Calculated properties

Task: estimate the r²SCAN result for O interstitial near the m-ZrO₂(001)/a-SiO₂ interface (2.4 Å into the monoclinic ZrO2 from interface 1, bonded to 1 O at charge +2, bonded to 1 Si + 1 Zr at charge -2) (remark: one site in one model; the defect moves or rebonds away from this site; the same calculation in HSE06 missed its lab check).
Answer: thermodynamic transition level ε(0/-2) referenced to the valence band maximum of monoclinic ZrO₂ 1.47 eV